gaseous HfCl3(SMe) (name: trichloro(methanethiolato)hafnium) was studied in G0W0@ωB97X-D3(BJ)//ωB97X-D3(BJ) (remark: not checked against measurements), where its ionisation energy of occupied level 1, counted from the highest, degenerate levels grouped equals 10.0 eV, its ionisation energy of occupied level 2, counted from the highest, degenerate levels grouped equals 11.0 eV, its ionisation energy of occupied level 3, counted from the highest, degenerate levels grouped equals 11.9 eV, its ionisation energy of occupied level 4, counted from the highest, degenerate levels grouped equals 12.2 eV, its ionisation energy of occupied level 5, counted from the highest, degenerate levels grouped equals 12.7 eV and its ionisation energy of occupied level 6, counted from the highest, degenerate levels grouped equals 13.2 eV. gaseous BrCl (name: bromine monochloride) was studied in G0W0@ωB97X-D3(BJ)//ωB97X-D3(BJ), where its ionisation energy of occupied level 1, counted from the highest, degenerate levels grouped equals 11.0 eV, its ionisation energy of occupied level 2, counted from the highest, degenerate levels grouped equals 13.8 eV and its ionisation energy of occupied level 3, counted from the highest, degenerate levels grouped equals 15.2 eV. Within G0W0@ωB97X-D3(BJ)//ωB97X-D3(BJ), gaseous InMe(NEtMe) (name: (ethylmethylamido)(methyl)indium) (remark: not checked against measurements) is found to have an ionisation energy of occupied level 1, counted from the highest, degenerate levels grouped of 7.3 eV, an ionisation energy of occupied level 2, counted from the highest, degenerate levels grouped of 7.8 eV, an ionisation energy of occupied level 3, counted from the highest, degenerate levels grouped of 9.6 eV, an ionisation energy of occupied level 4, counted from the highest, degenerate levels grouped of 10.2 eV, an ionisation energy of occupied level 5, counted from the highest, degenerate levels grouped of 12.1 eV and an ionisation energy of occupied level 6, counted from the highest, degenerate levels grouped of 12.3 eV. gaseous BMe3(OH2) (name: aquatrimethylboron) was studied in G0W0@ωB97X-D3(BJ)//ωB97X-D3(BJ), where its ionisation energy of occupied level 1, counted from the highest, degenerate levels grouped equals 10.5 eV, its ionisation energy of occupied level 2, counted from the highest, degenerate levels grouped equals 12.5 eV, its ionisation energy of occupied level 3, counted from the highest, degenerate levels grouped equals 12.8 eV, its ionisation energy of occupied level 4, counted from the highest, degenerate levels grouped equals 13.0 eV, its ionisation energy of occupied level 5, counted from the highest, degenerate levels grouped equals 14.0 eV and its ionisation energy of occupied level 6, counted from the highest, degenerate levels grouped equals 14.5 eV. Within G0W0@ωB97X-D3(BJ)//ωB97X-D3(BJ), gaseous GeCl3 (name: trichlorogermyl radical) (remark: not checked against measurements) is found to have an ionisation energy of occupied level 1, counted from the highest, degenerate levels grouped of 9.9 eV, an ionisation energy of occupied level 2, counted from the highest, degenerate levels grouped of 12.1 eV, an ionisation energy of occupied level 3, counted from the highest, degenerate levels grouped of 12.3 eV, an ionisation energy of occupied level 4, counted from the highest, degenerate levels grouped of 12.5 eV, an ionisation energy of occupied level 5, counted from the highest, degenerate levels grouped of 12.8 eV and an ionisation energy of occupied level 6, counted from the highest, degenerate levels grouped of 13.2 eV. Within G0W0@ωB97X-D3(BJ)//ωB97X-D3(BJ), gaseous ZnH(NMe2) (name: (dimethylamido)hydridozinc) is found to have an ionisation energy of occupied level 1, counted from the highest, degenerate levels grouped of 8.0 eV. gaseous InBr2 (name: indium dibromide) was studied in G0W0@ωB97X-D3(BJ)//ωB97X-D3(BJ) (remark: not checked against measurements), where its ionisation energy of occupied level 1, counted from the highest, degenerate levels grouped equals 8.8 eV, its ionisation energy of occupied level 2, counted from the highest, degenerate levels grouped equals 10.7 eV, its ionisation energy of occupied level 3, counted from the highest, degenerate levels grouped equals 11.0 eV, its ionisation energy of occupied level 4, counted from the highest, degenerate levels grouped equals 11.2 eV, its ionisation energy of occupied level 5, counted from the highest, degenerate levels grouped equals 11.3 eV and its ionisation energy of occupied level 6, counted from the highest, degenerate levels grouped equals 12.0 eV. gaseous ZnMe(SH) (name: methyl(sulfanyl)zinc) was studied in G0W0@ωB97X-D3(BJ)//ωB97X-D3(BJ), where its ionisation energy of occupied level 1, counted from the highest, degenerate levels grouped equals 9.6 eV. Within G0W0@ωB97X-D3(BJ)//ωB97X-D3(BJ), gaseous FeF3 (name: iron trifluoride) (remark: not checked against measurements) is found to have an ionisation energy of occupied level 1, counted from the highest, degenerate levels grouped of 13.6 eV, an ionisation energy of occupied level 2, counted from the highest, degenerate levels grouped of 14.5 eV, an ionisation energy of occupied level 3, counted from the highest, degenerate levels grouped of 14.8 eV, an ionisation energy of occupied level 4, counted from the highest, degenerate levels grouped of 15.1 eV, an ionisation energy of occupied level 5, counted from the highest, degenerate levels grouped of 15.3 eV and an ionisation energy of occupied level 6, counted from the highest, degenerate levels grouped of 16.0 eV. gaseous NbO2F (name: fluorodioxoniobium) was studied in G0W0@ωB97X-D3(BJ)//ωB97X-D3(BJ) (remark: not checked against measurements), where its ionisation energy of occupied level 1, counted from the highest, degenerate levels grouped equals 11.2 eV, its ionisation energy of occupied level 2, counted from the highest, degenerate levels grouped equals 12.0 eV, its ionisation energy of occupied level 3, counted from the highest, degenerate levels grouped equals 12.4 eV, its ionisation energy of occupied level 4, counted from the highest, degenerate levels grouped equals 12.9 eV, its ionisation energy of occupied level 5, counted from the highest, degenerate levels grouped equals 13.5 eV and its ionisation energy of occupied level 6, counted from the highest, degenerate levels grouped equals 13.8 eV. gaseous MoHCl (name: chlorohydridomolybdenum) was studied in G0W0@ωB97X-D3(BJ)//ωB97X-D3(BJ) (remark: not checked against measurements), where its ionisation energy of occupied level 1, counted from the highest, degenerate levels grouped equals 8.8 eV, its ionisation energy of occupied level 2, counted from the highest, degenerate levels grouped equals 8.8 eV, its ionisation energy of occupied level 3, counted from the highest, degenerate levels grouped equals 9.2 eV, its ionisation energy of occupied level 4, counted from the highest, degenerate levels grouped equals 9.5 eV, its ionisation energy of occupied level 5, counted from the highest, degenerate levels grouped equals 10.9 eV and its ionisation energy of occupied level 6, counted from the highest, degenerate levels grouped equals 11.3 eV. Within G0W0@ωB97X-D3(BJ)//ωB97X-D3(BJ), gaseous ZnCl(hmds) (name: (bis(trimethylsilyl)amido)chlorozinc) is found to have an ionisation energy of occupied level 1, counted from the highest, degenerate levels grouped of 9.1 eV. gaseous Si(OH)3(OMe) (name: trihydroxy(methoxy)silane) was studied in G0W0@ωB97X-D3(BJ)//ωB97X-D3(BJ), where its ionisation energy of occupied level 1, counted from the highest, degenerate levels grouped equals 11.3 eV, its ionisation energy of occupied level 2, counted from the highest, degenerate levels grouped equals 11.9 eV, its ionisation energy of occupied level 3, counted from the highest, degenerate levels grouped equals 12.2 eV, its ionisation energy of occupied level 4, counted from the highest, degenerate levels grouped equals 13.0 eV, its ionisation energy of occupied level 5, counted from the highest, degenerate levels grouped equals 13.7 eV and its ionisation energy of occupied level 6, counted from the highest, degenerate levels grouped equals 14.3 eV. gaseous GeMe3Cl (name: chlorotrimethylgermane) was studied in G0W0@ωB97X-D3(BJ)//ωB97X-D3(BJ), where its ionisation energy of occupied level 1, counted from the highest, degenerate levels grouped equals 10.6 eV, its ionisation energy of occupied level 2, counted from the highest, degenerate levels grouped equals 11.9 eV, its ionisation energy of occupied level 3, counted from the highest, degenerate levels grouped equals 14.3 eV, its ionisation energy of occupied level 4, counted from the highest, degenerate levels grouped equals 14.8 eV and its ionisation energy of occupied level 5, counted from the highest, degenerate levels grouped equals 16.6 eV. Within G0W0@ωB97X-D3(BJ)//ωB97X-D3(BJ), gaseous Rh(PMe3) (name: (trimethylphosphine)rhodium) (remark: not checked against measurements) is found to have an ionisation energy of occupied level 1, counted from the highest, degenerate levels grouped of 6.0 eV, an ionisation energy of occupied level 2, counted from the highest, degenerate levels grouped of 6.6 eV, an ionisation energy of occupied level 3, counted from the highest, degenerate levels grouped of 7.2 eV, an ionisation energy of occupied level 4, counted from the highest, degenerate levels grouped of 7.7 eV, an ionisation energy of occupied level 5, counted from the highest, degenerate levels grouped of 8.3 eV and an ionisation energy of occupied level 6, counted from the highest, degenerate levels grouped of 10.3 eV. Within G0W0@ωB97X-D3(BJ)//ωB97X-D3(BJ), gaseous c-C3F6 (name: hexafluorocyclopropane) is found to have an ionisation energy of occupied level 1, counted from the highest, degenerate levels grouped of 12.4 eV, an ionisation energy of occupied level 2, counted from the highest, degenerate levels grouped of 16.2 eV, an ionisation energy of occupied level 3, counted from the highest, degenerate levels grouped of 16.7 eV, an ionisation energy of occupied level 4, counted from the highest, degenerate levels grouped of 17.1 eV, an ionisation energy of occupied level 5, counted from the highest, degenerate levels grouped of 17.7 eV and an ionisation energy of occupied level 6, counted from the highest, degenerate levels grouped of 19.9 eV.